Simulation summary

Ag2ZnSiO4 [Pc], +1.5% biaxial strain in the (010) plane by DD-PBE0 => calculated band gap E_g 2.55 eV
CoPd2Zn [P4mm, no. 99] by MACE-MPA-0 (machine-learned potential) => heat of formation -0.14 eV atom⁻¹
cubic double perovskite Ba2ZnWO6 by vdW-DF3-opt2 => compression modulus 139 GPa
MnFe2Pt2Pd5 [P4mm, no. 99], ε_biax = -1.6% in the (001) plane by GGA-PBEsol => length of lattice vector a 2.692 Å, lattice parameter c 19.11 Å, D_calc 13.05 g cm⁻³, ⟨d_NN⟩ 2.637 Å, smallest first-neighbour distance of iron 2.607 Å, distance from iron to the furthest atom in its first coordination sphere 2.692 Å